Calculated properties

TiSnO4 [P21/c]; PBE (remark: doubtful: it includes the strain energy of another functional's geometry); mixing energy relative to SnO₂ and TiO₂ in the Pa3̄ structure: 5.742 meV/atom
TiSn₃O₈ [R3̄, No. 148]; PBE (remark: doubtful: the cell and its end members may not have kept one structure); mixing energy relative to SnO₂ and TiO₂ in the Pa3̄ structure: 5.627 meV/atom
Ti₃SnO₈ [R3̄, No. 148]; PBEsol+U (remark: doubtful: it includes the strain energy of another functional's geometry); mixing energy relative to SnO₂ and TiO₂ in the Pa3̄ structure: 3.695 meV/atom